Calculated properties

RbTeO$_3$ in I4mm, (213) surface by r2SCAN => surface formation energy 0.29 J/m^2